Rb<sub>3</sub>VSeTe<sub>3</sub> (R3m, no. 160); DFT (LDA); hole mass (harmonic mean over directions) 0.662 m_e
Fr2AsOF5 (I4mm), -2.4% uniaxial strain along [110]; r²SCAN+D4 (remark: doubtful); hole mass (harmonic mean over directions) 2.571 m_e